Simulation summary

harmonic transition-state theory on r2SCAN+rVV10//rev-vdW-DF2 run on breakdown of MoO2(CH3)I already adsorbed on molybdenum (111) into MoO2I* and CH3* (remark: the same calculation in rev-vdW-DF2 missed its lab check on barriers; a pose with a barely broken bond is lower) finished: log10 kb (s⁻¹ per site, unit coverages) at 300 °C = 9.4
harmonic transition-state theory on r2SCAN+rVV10//rev-vdW-DF2 run on the reaction Rh(EtCp)(cod)* → Rh(cyclo[CCH2CH2CHCHCH2CH2CH])(EtCp)* + H* on Rh(100), cod: 1,5-cyclooctadiene (remark: the same calculation in rev-vdW-DF2 missed its lab check on barriers; an adsorbate's ring lies on the surface, and has nearly left its metal; the path may rise further; only an estimate, as no saddle converged; further bonds break past the saddle) finished: log10 kb (s⁻¹ per site, unit coverages) at 300 °C = -11.8
harmonic transition-state theory on rev-vdW-DF2 run on Si3H8* → SiH3SiH2* + SiH3* step on a mixed Co/Si-terminated CoSi(100) slab carrying 3.4 co-adsorbed CH2CHCH2 per nm², slab area 1.17 × 10⁻¹⁴ cm² per cell (remark: this method missed its lab check on clean surfaces' barriers; the layer rearranges into a higher form than its reference, and a lower one may exist; the barrier may be far too high, as the path may not begin at the reactant's lowest pose; a lower path, on which other bonds change too, may exist) finished: log10 kb (s⁻¹ per site, unit coverages) at 300 °C = -13.8
harmonic transition-state theory on optB88-vdW//rev-vdW-DF2 run on reaction Cu(Me-amd)* → Cu* + Me-amd* on Al-terminated θ-CuAl2(001), Me-amd: N,N'-dimethylacetamidinate (remark: the same calculation in rev-vdW-DF2 missed its lab check on barriers; the surface itself rearranges; the saddle has no imaginary mode on a rigid slab) finished: log10 kb (s⁻¹ per site, unit coverages) at 300 °C = 7.8
harmonic transition-state theory on optB88-vdW//rev-vdW-DF2 run on the reaction Al(acac)Cl2* → Al(acac)Cl* + Cl* on Al-terminated NiAl(100), acac: acetylacetonate (remark: the same calculation in rev-vdW-DF2 missed its lab check on barriers) finished: log10 kb (s⁻¹ per site, unit coverages) at 300 °C = 9.4, log10 of the reactive sticking coefficient at 300 °C = 0.0
harmonic transition-state theory on optB88-vdW//rev-vdW-DF2 run on reaction Ru(chd)(CO)3* + O* → Ru(CO)3* + cyclo[CH(O)CH2CH2CHCHCH]* on Ru(0001), chd: 1,3-cyclohexadiene (remark: the same calculation in rev-vdW-DF2 missed its lab check on barriers; a ligand is bound by another atom than usual; only an estimate, as no saddle converged) finished: log10 kb (s⁻¹ per site, unit coverages) at 300 °C = -4.3
harmonic transition-state theory on RPBE//rev-vdW-DF2 run on surface reaction SiH2I2(ads) → SiH2I(ads) + I(ads) on Ni/Si-terminated NiSi(111) initially covered with CO at 8.6 per nm², slab area 1.16 × 10⁻¹⁴ cm² per cell (remark: the surface itself rearranges; the layer rearranges into a higher form than its reference, and a lower one may exist) finished: log10 kb (s⁻¹ per site, unit coverages) at 300 °C = -8.3